Compound & Symmetry & Case & Theory & Remark & Result \\
\hline
Cu6TaNbSe8 & F-43m & Ni on Nb's site & r²SCAN with HSE06 band edges & - & number of unpaired electrons (q = +1) 0.00; number of unpaired electrons (q = 0) 1; number of unpaired electrons (q = -1) 2; number of unpaired electrons (q = -2) 3 \\
B1 Rb1 Se3 & P2$_{1}$/c & vacancy on the Rb sublattice & r²SCAN+rVV10 with HSE06 band edges & further charges may be stable & number of unpaired electrons (q = 0) 1; number of unpaired electrons (q = -1) 0.00 \\